When Al₇MgAg₈O₁₆ (No. 12) is calculated with DFT-r2SCAN, the rigidity modulus is 62 GPa and the Young's modulus (Y) is 165 GPa.
We ran DFT-HSE06 on SrZn2N2 (Pnma) and found that its total magnetic moment per atom is 0.00 μ_B/atom.
When Ti7Ta5Pd16 (P4/mmm) is calculated with DFT-r2SCAN, the theoretical bandgap energy is 0.00 eV.
When Al₄SiC₄ (No. 62) is calculated with derived from HSE06, and from the study of doping limits (r2SCAN, against HSE06's band edges), the energy difference between the n-type and p-type doping limits is 0.40 eV.